vertical ZrSSe/MoTe2 heterostructure of monolayers by r2SCAN+rVV10 (remark: unreliable, as it has next to no gap) → areal binding energy 15.9 meV/Å², separation between the two sheets 3.62 angstrom, interface dipole 0.208 eV
film of trigonal GaPO4 (10-12) on trigonal SiO2 (01-11) by r2SCAN+rVV10 with HSE06 band edges → VBO (GaPO4 − SiO2) 1.87 eV, CBO (GaPO4 − SiO2) 0.722 eV
VSe2/monolayer ZrSe2 contact by r2SCAN+rVV10 with HSE06 band edges (remark: this method failed a lab check: a barrier's change between two contacts, against spectra) → n-type barrier height 0.349 eV, p-type barrier height 0.693 eV
AlGaN (Al fraction 0.75)/InGaN (In fraction 0.125) heterostructure, pseudomorphic on GaN(0001) by HSE06 + SOC (remark: this method failed a lab check: barrier for holes) → VBO (Al0.75Ga0.25N − In0.125Ga0.875N) -0.554 eV
orthorhombic TiGe2 (001) grown on α-W (111), fit 4 by r2SCAN+rVV10 → work of separation W_sep 4.06 J/m^2, smallest cross-interface atomic separation 2.46 angstrom, contact potential difference Φ(TiGe2) − Φ(W) 0.0245 eV
film of tetragonal Cu2ZnSiTe4 (001) on tetragonal NdOBr (001) by r2SCAN+rVV10 with HSE06 band edges (remark: 4f levels left out) → VBO (Cu2ZnSiTe4 − NdOBr) 3.43 eV, CBO (Cu2ZnSiTe4 − NdOBr) -1.18 eV
P-3m1 CaZn2As2(10-11) on F-43m InP(110), fit 3 by r2SCAN+rVV10 with HSE06 band edges → VBO (CaZn2As2 − InP) 0.952 eV, CBO (CaZn2As2 − InP) 0.784 eV
P63/mmc Cd(10-10) on P63/mmc YCuO2(11-20) by r2SCAN+rVV10 → smallest cross-interface atomic separation 2.37 angstrom, interface dipole 1.22 eV
vertical PtSeTe/MoTeS heterostructure of monolayers by HSE06 with r2SCAN's spin-orbit shift (remark: unreliable, as it has next to no gap) → theoretical energy gap of MoTeS 1.49 eV, theoretical energy gap of PtSeTe 1.13 eV
Pnma AlO2H(100) on F-43m InP(110) by r2SCAN+rVV10 → work of separation W_sep 0.640 J/m^2, smallest cross-interface atomic separation 2.33 angstrom, interface dipole -0.898 eV
MgF2 (101)/Au (111) interface by r2SCAN+rVV10 (remark: this method failed a lab check: a work of adhesion's change between two substrates) → work of separation W_sep 0.420 J/m^2, work of adhesion (lesser of the work of separation and twice the metal surface energy) 0.421 J/m^2, wetting angle 131 deg
monoclinic TaAs2 (20-1) grown on cubic LaPb3 (100) by r2SCAN+rVV10 → work of separation W_sep 2.00 J/m^2, smallest cross-interface atomic separation 2.93 angstrom, contact potential difference Φ(TaAs2) − Φ(LaPb3) 1.81 eV
LiGaO2 (010)/Pt (001) interface by r2SCAN+rVV10 → separation between the metal and substrate slabs 2.07 angstrom
hexagonal Nb4AlC3 (0001)/cubic GeTe (111) Schottky contact by r2SCAN+rVV10 with HSE06 band edges (remark: this method failed a lab check: a barrier's change between two metals on one substrate) → n-type barrier height 0.0727 eV, p-type barrier height 0.209 eV
Ba3La4O9 (space group R3), (01-15) surface by DFT (r2SCAN) → surface formation energy 0.8 J/m^2
4H-SiC channel with an a-Hf0.9Si0.1O2 dielectric by DFT (r2SCAN) (remark: a learned potential made the glass) → gate insulator density ρ_ins 8.13 g/cc, optical permittivity of the dielectric 3.82